Computed values

We ran PBEsol on Na2CaSnSTe3 (Cm) and found that its d_avg (Ca site to first-shell neighbours) is 2.688 Å.
When Ca3PBrI2 (Pm) is calculated with r2SCAN, the d_avg (Ca site to first-shell neighbours) is 2.936 Å.
We ran r2SCAN on monoclinic AsBi2Ca4SbZn2 (No. 8) and found that its d_avg (Ca site to first-shell neighbours) is 3.385 Å.
We ran PBEsol on Ca4Mg2BiAsSb2 (Pm) and found that its d_avg (Ca site to first-shell neighbours) is 3.376 Å.